First-principles data

At the r2SCAN level, IrSbAs(0 0 1) surface (P2$_1$/c, #14) (8.8 Å film) shows a surface energy of 1.26 J m-2.

According to r2SCAN+D3(BJ), a 2D slab of ZrS$_2$ (R$\bar{3}$m, #166) (5 layers) has a calculated smallest direct gap of 1.938 eV.

At the HSE06 level, the point defect $\mathrm{Fe_{Co}}$ in ScCoAl$_5$ (P4/mmm, #123) (1 in 4) shows an electronic DOS in a window of about ±0.4 eV centered on the Fermi energy of 0.270 states/eV per atom.

At the PET-OMat-S (machine-learned potential) level, Hf6CuAs2 (P-62m) shows a Voigt–Reuss–Hill shear modulus of 68.25 GPa, a Young's modulus (Voigt–Reuss–Hill average) of 174.5 GPa, an elastic stiffness c11 of 223.2 GPa, an elastic stiffness c12 of 87.35 GPa, an elastic stiffness c13 of 97.25 GPa and an elastic stiffness c33 of 177.8 GPa.

According to PBEsol, a neutral In interstitial in Hf4InTe8 (R-3m) (26-atom cell, from the pure elements) has an E$_f$ of 0.37 eV.

According to PBEsol, the point defect $\mathrm{As_{Si}}$ (site 3 of 4) in Pt$_3$Ni$_3$Ge$_2$Si$_4$ (Pmm2, #25) (1 in 16) has an electronic DOS in a window of about ±0.4 eV centered on the Fermi energy of 0.315 states/eV per atom.

According to SevenNet-0 (machine-learned potential), TaW$_8$ (I4/mmm, #139) has a bulk modulus of 286 GPa.

At the r2SCAN level, S substituting for Br (next to 2 Ca) in Rb2CaBr4 (C2/m) (1 in 20) (remark: doubtful: two programs disagree under PBEsol) shows a largest local spin magnetic moment μ$_{spin}$ of 0.747 μB.

At the r2SCAN+rVV10 level, Ca$_5$Ag$_4$Zn (P4/mmm, #123) shows an electronic DOS in a window of about ±0.2 eV centered on the Fermi energy of 0.696 states/eV per atom.

At the PBEsol0 level, the point defect $\mathrm{P_{As}}$ in CsZnAs (C2/m, #12) (1 in 12) shows a calculated largest E$_g$ near the Fermi energy of 2.332 eV and a calculated highest occupied to lowest unoccupied eigenvalue gap of 2.332 eV.

At the rVV10 level, a 2D slab of MoTe$_2$ (P$\bar{6}$m2, #187) (2 layers) shows a hole effective mass (harmonic mean over directions) of 3.259 m_e.

At the r2SCAN+D3(BJ)-ATM level, the point defect $\mathrm{P_{O}}$ (4-fold site) in LiScSi$_2$O$_6$ clinopyroxene (C2/c, #15) (1 in 24) shows a calculated largest E$_g$ near the Fermi energy of 1.925 eV and a calculated highest occupied to lowest unoccupied eigenvalue gap of 1.346 eV.

At the HSE06 level, the point defect $\mathrm{Sc_{Hf}}$ (site 4 of 4) in ordered Hf$_{0.875}$Ti$_{0.125}$C (C2/m, #12) (7.14% Sc) shows an electronic DOS in a window of about ±0.4 eV centered on the Fermi energy of 0.124 states/eV per atom.

At the PBEsol level, MnRu$_2$RhGa$_2$ (C2/m, #12) (remark: not the ground state) shows an electronic DOS in a window of about ±0.4 eV centered on the Fermi energy of 0.560 states/eV per atom, a spin polarization P close to the Fermi level of 32.51 %, a largest local spin magnetic moment μ$_{spin}$ of 2.897 μB and an excess enthalpy over a mechanical mixture of Cmmm MnRh$_3$Ga$_2$ and Cmmm MnRu$_3$Ga$_2$ of -5.413 meV/atom.

At the PBEsol level, a 2D slab of YSiTe$_3$ shows an ionization potential (IP) of 5.58 eV.

According to LDA, the (11-20) surface of NaRhS2 (P-3m1) (7.2 Å film) has a calculated energy gap of 0.28 eV.